formula & case & theory & remark & common logarithm of the rate coefficient for the reverse process (per second) at 400 °C \\
\hline
clean tungsten (110) surface & reaction MoCl5 → MoCl5* (between the inhibitors) at a full inhibitor layer of iodoethane (bound by EtI → C2H4* + I* + ½ H2; 2.7 per nm²), 1.48 nm² cell, gas at 10 Pa & transition-state theory on rev-vdW-DF2//r2SCAN+rVV10 & not checked against measurements; from a constrained structure, not a true saddle; the inhibitors move aside, over an unknown barrier; the top may be a constrained point on the way into the layer; with estimated vibrations & 5.7 \\